NpS [Fm-3m], (110) surface, 9.6 Å film | LDA | average DOS within approximately ±0.2 eV of the Fermi level: 3.556 states/eV per atom | spin polarisation near the Fermi level: 84.23 % | largest local magnetic moment (spin contribution): 3.520 μ_B
SrMgAu2Ge2 [P-3m1], (11-20) surface, 6.6 Å film | TM | average DOS within approximately ±0.2 eV of the Fermi level: 0.504 states/eV per atom
VRuCoGa [F-43m], (110) surface, 4.1 Å film | WC | average DOS within approximately ±0.2 eV of the Fermi level: 0.760 states/eV per atom | largest local magnetic moment (spin contribution): 0.001 μ_B
Zr3Te [P4/mmm], (110) surface, 5.2 Å film | r²SCAN+D3(BJ)-ATM | average DOS within approximately ±0.2 eV of the Fermi level: 1.316 states/eV per atom
ordered MgIn₀.₇₅Ga₀.₂₅ [P4/mmm] | GGA-PBEsol | average DOS within approximately ±0.2 eV of the Fermi level: 0.368 states/eV per atom
CuInSn₂ [P4/mmm], (110)-oriented surface, 9.1 Å thick layer | r²SCAN (remark: doubtful) | average DOS within approximately ±0.2 eV of the Fermi level: 0.391 states/eV per atom
CoNiCu4 [Cm], (010) surface, 7.4 Å film | GGA-PBEsol | average DOS within approximately ±0.2 eV of the Fermi level: 0.852 states/eV per atom | spin polarisation near the Fermi level: -56.93 % | largest local magnetic moment (spin contribution): 1.773 μ_B
NbW₂Mo [F4̄3m], (110)-oriented surface, 11.2 Å thick layer | HSE12 (remark: doubtful) | average DOS within approximately ±0.2 eV of the Fermi level: 0.454 states/eV per atom